At the HSE level, V_Si close to the interface between nitrided SiO2 and the polar faces of 4H-SiC (3.2 Å into the 4H-SiC from interface 1, the Si face, (0001), of 4H-SiC against nitrided SiO2, at a site bonded to 4 C) (remark: one site in one model; the defect moves or rebonds away from this site; its rebonding leaves an atom further out short of a bond) shows a net spin polarization N↑ − N↓ in charge state +1 of 1 μ_B, a closest C–C distance across the vacancy at charge +1 of 1.57 angstrom and a highest Hirshfeld atomic spin density, on C, q = +1 of 0.49 μ_B.

According to optB88-vdW//rev-vdW-DF2, the reaction SiH3N(CH3)2* → N(CH3)2* + SiH3* on Ni/Si-terminated NiSi(111) precovered with 1.9 (Cp) per nm² (1.54 nm² cell) (remark: the same calculation in rev-vdW-DF2 missed its lab check on clean surfaces' barriers; an adsorbed state may be short-lived; a lower path, on which other bonds change too, may exist) has an intrinsic activation energy of the surface step, from the adsorbed reactant of 0.46 eV.

According to B3LYP-D4/C-PCM with no outer waters, [CrF3(H2O)2]- (solvent: water) (square pyramidal, quintet) has a highest normal-mode frequency (harmonic) of 3842 1/cm.

According to HISS, a substitutional N impurity at the O site in ferroelectric orthorhombic hafnium oxide (O site with Hf coordination number 4 and average bond distance 2.18 Å, supercell moment 0 μB for charge +7, 1 μB for charge +6) (remark: it has rearranged away from the named sites; one charge is never the lowest (negative U); an unsure charge correction; a lower structure may be missing; this method missed its lab check) has a transition level (7+/6+) above E_v of 1.88 eV and a transition level (7+/6+) below E_c of 5.09 eV.

According to r2SCAN with a full core hole, an O atom (neighbours Zn at 2.07 Å (which has 4 O), In at 2.11 Å (4 O), In at 2.12 Å (4 O), Zn at 2.23 Å (4 O); 2.32 Å from the defect) at an O vacancy (charge +2; the missing O was bonded to 3 In and 1 Zn; nearest metals In at 2.3 Å, In at 2.4 Å, In at 2.7 Å, Zn at 2.8 Å and Zn at 3.2 Å) in amorphous In-Zn mixed oxide with a molar In-to-Zn ratio of 1:5 (remark: such values missed their lab check; a learned potential made the glass) has an O K-edge NEXAFS onset shift referenced to the same atom without the defect of -0.35 eV and a centre-of-gravity shift of the O K-edge absorption spectrum with respect to the same atom in the defect-free cell of -0.52 eV.

According to r2SCAN+rVV10, the etch step (*O)2(*SiCl)SiCl + Cl2(g) → (*O)2SiCl2 + *SiCl2 (Cl2 breaking the Si-Si dimer bond; O inserted in two of its back bonds) on Si(100)(2×1) with two Cl atoms per dimer (one on each Si) (supercell cross-section 1.18 nm²) has a shorter newly formed Si-Cl bond length in the product of 2.02 angstrom and a r(Si-Cl), longer new bond, product of 2.04 angstrom.

According to PBE0-D3(BJ)//ωB97X-D3(BJ), the gas-phase dissociative ionization e⁻ + La(NH2)(OiPr)2 → La(NH2)(OiPr) + OiPr⁺ (rearranged) + 2 e⁻ (remark: not checked against measurements) has a minimum energy thermochemically required for the reaction at 0 K of 10.20 eV.

According to rev-vdW-DF2, decomposition of adsorbed CH3CH2CCHCCHCH to adsorbed CHCHCCHC and adsorbed C2H5 on Co/Si-terminated CoSi2(110) (remark: not checked against measurements) has a reaction energy for separately adsorbed reactants and products of 0.61 eV.

At the optB88-vdW//rev-vdW-DF2 level, the elementary step CH3CH(CH3)NC(CH2)NC(CH3)CH3* → CH3CH(CH3)NC(CH2)NC(CH2)CH3* + H* on the Al/Cu-terminated η2-CuAl(001) surface, with cell axes ordered b < c < a (remark: not checked against measurements) shows a reaction energy for separately adsorbed reactants and products of -0.38 eV.

At the r2SCAN+rVV10//rev-vdW-DF2 level, the net deposition reaction ZrCl4 (g) + 6 SiHCl3 (g) -> ZrSi2 (s) + 4 SiCl4 (g) + 6 HCl (g) (remark: this method missed its lab check, putting depositions too far uphill) shows an E_elec(products) − E_elec(reactants) of 5.32 eV, a reaction free energy at 200 °C with each gas at 1 bar of 3.87 eV, a reaction free energy at 300 °C with each gas at 1 bar of 3.59 eV and a reaction free energy at 400 °C with each gas at 1 bar of 3.31 eV.

According to rev-vdW-DF2, a parallel bilayer of GaSe-type AlSe on HfSe2 sliding from AbC AbbA to AbC BccB stacking (sites lettered from the bottom, anions in capitals, strained to a common lattice) (remark: not checked against measurements) has an in-plane lattice parameter a of 3.745 angstrom, an electrostatic potential step change (top − bottom, in vacuum) of -70.2 mV and a 2D ferroelectric polarization (half the magnitude of the out-of-plane dipole change per area on switching) of 0.311 pC/m.

At the HSE level, interstitial Rh in wurtzite GaN (P63mc) (charge 0, spin 1/2, about C1 symmetry, nucleus: Ga with 4 N at 1.91 to 2.04 Å and 1 Rh at 2.50 Å, 2.5 Å from the atom with the most spin) shows a ⁶⁹Ga quadrupole coupling constant of -20.0 MHz, an asymmetry parameter η of 0.80, a Voronoi spin population of the atom of 0.003 electrons, a s-projected spin magnetization within the atom's PAW sphere of -0.002 electrons, a p-orbital spin population in the atom's PAW sphere of -0.001 electrons and a d-projected spin magnetization within the atom's PAW sphere of 0.004 electrons.